First-principles data

r2SCAN on HSE06 geometries predicts that Mg on Si's site next to Sc on Si's site in 4H-SiC (P63mc) (4H polytype, charge 0, spin 3/2, on the hexagonal site of Si and the quasi-cubic site of Si, about Cs symmetry, nucleus: C with 3 Si at 1.85 to 1.86 Å and 1 Mg at 2.11 Å, 3.29 Å from the atom with the most spin, mean of 2 alike) (remark: the ground state is unsure; in a test radical the isotropic part was over 25% off the all-electron value) has an isotropic ¹³C hyperfine coupling constant of 18.5 MHz and a dipolar part of the ¹³C hyperfine interaction, (A∥ − A<sub>iso</sub>)/2 of 12.0 MHz. HSE gives a substitutional Li dopant (Li<sub>C</sub>) in diamond (C) (charge +1, spin 1, about C3v symmetry, nucleus: C with 3 C at 1.47 to 1.52 Å and 1 Li at 1.73 Å, with the most spin, mean of 3 alike) (remark: may be spin-contaminated) an isotropic ¹³C hyperfine coupling constant of 42.3 MHz, a dipolar part of the ¹³C hyperfine interaction, (A∥ − A<sub>iso</sub>)/2 of 31.2 MHz, a spin-up minus spin-down electron count in the atom's Voronoi cell of 0.503 electrons, a spin-up minus spin-down s occupation in the atom's PAW sphere of 0.023 electrons and a site-projected net spin of p character (PAW sphere) of 0.335 electrons.